## Rh3Al4 (R-3m), neutral Al vacancy (13-fold site), 28-atom cell, Rh-rich
r2SCAN results
ΔEf: 1.6 eV

## Mg2Ga (P63/mmc), (0001) surface, 7.2 Å film
r2SCAN results
remark: doubtful
mean density of states in a window of roughly ±0.2 eV centred on EF: 0.467 states/eV per atom

## Ag2TeSO6 (Cm)
OFR2 results
remark: doubtful: it includes the strain energy of another functional's geometry
energy relative to the composition-weighted average of AgSO3 and AgTeO3 in their C2/m forms: 8.372 meV atom⁻¹

## CaPd2Sn (P6_3/mmc), (10-10) facet, film thickness 11.8 Å
HSE12 results
computed bandgap: 0.0 eV

## 2H-TaS2, Mg_Ta, substituted fraction x = 1/8
r2SCAN+D3(BJ) results
unit cell dimension a: 3.347 Å
cell length c: 12.06 Å
average nearest-neighbor distance at the 6-coordinate dopant site: 2.543 Å
ΔV_atom/V_atom: 1.302 %

## Pb2SO4F2 (C2/c), (001) facet, film thickness 12.3 Å
HSE06 results
computed direct gap Eg,dir: 5.269 eV

## Cd4HgSeTe4 (Imm2)
r2SCAN+SOC results
conduction-band effective mass: 0.05 m_0

## AcCN2F (P2_1/m), (010) facet, film thickness 10.3 Å
mBEEF results
electron affinity (EA): 1.2 eV